First-principles data

DFT-PBEsol run on Al2Mo5Ru (P-4m2), (110) plane strained biaxially by +1.6% finished: volume = 15.0 Å³/atom
DFT-PBEsol run on CGe3Si3Sn (Cm) finished: volume = 19.7 Å³/atom